Crystal & Space group & measured & Theory & Result \\
\hline
Sc$_3$IrAl$_3$Si$_2$ & P-62m & - & PBEsol & density 5.11 g/cc; energy relative to the most stable decomposition products -42 meV atom⁻¹; density of states at the Fermi energy 0.30 per eV per atom \\
Pm$_4$HgS$_2$ & P6$_3$/mmc & - & r2SCAN+rVV10 & density 7.35 g/cc; energy relative to the most stable decomposition products 128 meV atom⁻¹; density of states at the Fermi energy 0.56 per eV per atom \\
Cd2ZnSe3 & Imm2 & - & r2SCAN+rVV10 & density 5.56 g/cc; energy relative to the most stable decomposition products 8 meV atom⁻¹; E$_{coh}$ per atom 2.83 eV/atom \\
VFeCo$_4$Ga$_2$ & I4$_1$/amd & - & r2SCAN & density 8.65 g/cc; energy relative to the most stable decomposition products 11 meV atom⁻¹; E$_{coh}$ per atom 4.51 eV/atom; density of states at the Fermi energy 0.30 per eV per atom \\
BeZnSi$_2$P$_4$ & I-4 & - & r2SCAN & density 2.97 g/cc; energy relative to the most stable decomposition products 10 meV atom⁻¹; E$_{coh}$ per atom 3.94 eV/atom \\
UB$_{12}$ & Fm-3m & density = 5.65 g/cm³ (D2f, directly measured) & r2SCAN & density 5.91 g/cc; energy relative to the most stable decomposition products -62 meV atom⁻¹; E$_{coh}$ per atom 6.41 eV/atom; density of states at the Fermi energy 0.24 per eV per atom \\
HgSb$_2$ & P-3m1 & - & r2SCAN+D4 & density 6.59 g/cc; energy relative to the most stable decomposition products 101 meV atom⁻¹; density of states at the Fermi energy 0.05 per eV per atom \\
1T-HfS$_2$ & P-3m1 & density = 6.03 g/cm³ & r2SCAN+rVV10 & density 6.02 g/cc; energy relative to the most stable decomposition products -87 meV atom⁻¹; E$_{coh}$ per atom 6.10 eV/atom \\
LiMnTiO4 & P4322 & - & r2SCAN+U & density 3.89 g/cc; energy relative to the most stable decomposition products 25 meV atom⁻¹ \\
pyrite-type RuSe$_2$ & - & density = 8.25 g/cm³ (pyrite), cohesive energy = 4.59 eV per atom (heats of formation) & r2SCAN & density 8.08 g/cc; energy relative to the most stable decomposition products -186 meV atom⁻¹; E$_{coh}$ per atom 4.31 eV/atom \\
MgSnAs$_2$ & P-4m2 & - & r2SCAN+rVV10 & density 4.46 g/cc; energy relative to the most stable decomposition products 20 meV atom⁻¹; E$_{coh}$ per atom 3.23 eV/atom \\
CsTe$_4$ & P2$_1$/c & - & r2SCAN & density 5.03 g/cc; energy relative to the most stable decomposition products -1 meV atom⁻¹; E$_{coh}$ per atom 2.44 eV/atom \\
LaSeI & Pmmn & - & r2SCAN & density 4.45 g/cc; energy relative to the most stable decomposition products 25 meV atom⁻¹; E$_{coh}$ per atom 4.64 eV/atom \\
Li$_4$Co$_3$Sn$_3$Sb$_2$O$_{16}$ & Cm & - & r2SCAN+U & density 5.63 g/cc; energy relative to the most stable decomposition products 31 meV atom⁻¹ \\
Ba$_3$InO & Pm-3m & - & r2SCAN & density 5.42 g/cc; energy relative to the most stable decomposition products -18 meV atom⁻¹; E$_{coh}$ per atom 3.66 eV/atom; density of states at the Fermi energy 1.14 per eV per atom \\
Ti$_2$TaAlC$_2$ & P6$_3$/mmc & - & r2SCAN+rVV10 & density 7.05 g/cc; energy relative to the most stable decomposition products -12 meV atom⁻¹; E$_{coh}$ per atom 7.06 eV/atom; density of states at the Fermi energy 0.38 per eV per atom \\
SrSnTeO$_6$ & P312 & - & r2SCAN & density 5.43 g/cc; energy relative to the most stable decomposition products -28 meV atom⁻¹; E$_{coh}$ per atom 4.67 eV/atom \\
ZnAl$_4$As$_4$Se & R3m & - & r2SCAN & density 4.01 g/cc; energy relative to the most stable decomposition products 4 meV atom⁻¹; E$_{coh}$ per atom 3.65 eV/atom \\
Ta$_{12}$WO$_{33}$ & C2 & - & r2SCAN+rVV10 & density 7.58 g/cc; energy relative to the most stable decomposition products 12 meV atom⁻¹; E$_{coh}$ per atom 7.45 eV/atom \\
YbFe$_6$Ge$_6$ & P6/mmm & - & r2SCAN & density 8.51 g/cc; energy relative to the most stable decomposition products -16 meV atom⁻¹; E$_{coh}$ per atom 4.30 eV/atom; density of states at the Fermi energy 0.26 per eV per atom \\
SiSe & P2$_1$/c & - & r2SCAN & density 3.46 g/cc; energy relative to the most stable decomposition products 53 meV atom⁻¹; E$_{coh}$ per atom 3.94 eV/atom \\
Sc$_5$S$_7$ & C2/m & - & r2SCAN+rVV10 & density 3.26 g/cc; energy relative to the most stable decomposition products 41 meV atom⁻¹; E$_{coh}$ per atom 5.74 eV/atom; density of states at the Fermi energy 0.17 per eV per atom \\
Ge$_3$P$_4$ & P-43m & - & r2SCAN & density 3.97 g/cc; energy relative to the most stable decomposition products 46 meV atom⁻¹; E$_{coh}$ per atom 3.57 eV/atom \\
Ca$_3$RhGa$_3$ & Imm2 & - & r2SCAN & density 4.26 g/cc; energy relative to the most stable decomposition products 53 meV atom⁻¹; E$_{coh}$ per atom 3.47 eV/atom; density of states at the Fermi energy 0.55 per eV per atom \\